Within r2SCAN+SOC, Hf2Ge2SeS (space group P4mm) is found to have an energy of mixing ΔE_mix (reference states: HfGeSe and HfGeS, both in space group P4/nmm) of 12.02 meV per atom.
Hf₄Ge₄Se₃S (space group I4mm) was studied in DFT-HSE06, where its energy of mixing ΔE_mix (reference states: HfGeSe and HfGeS, both in space group P4/nmm) equals 9.463 meV per atom.